Within DFT-HSE06, C6H6AgLiN4 (space group P21/c) is found to have a calculated band gap of 4.54 eV.
Within r2SCAN+rVV10, Br<sub>8</sub>In<sub>3</sub>MgTl<sub>3</sub> (space group R-3m) is found to have a V<sub>zz</sub>(Tl) of 7.32 ×10²¹ V/m², an electric field gradient asymmetry η at the thallium nucleus of 0.41, a V<sub>zz</sub>(Mg) of 0.019 ×10²¹ V/m², an electric field gradient asymmetry η at the magnesium nucleus of 0.00, a magnitude of e²qQ/h at the Mg site of 0.091 MHz and a position of the highest-frequency peak in the magnesium NQR spectrum of 0.027 MHz.